First-principles data

Task: estimate the DFT (r2SCAN) result for iridium trioxide (IrO₃) (space group Pnna, #52).
Answer: volume 12.9 Å3/atom

Q: What does r²SCAN+rVV10 give for Al₂RhNi (space group Fm-3m, #225)?
A: The volume is 12.5 Å3/atom.

Task: estimate the hybrid DFT (HSE06) result for Ni2Cu2Zn3Sn (space group P-4m2).
Answer: volume 13.3 Å3/atom

Task: estimate the DFT (r2SCAN) result for TaNb5HgBi (space group Cmcm).
Answer: volume 20.6 Å3/atom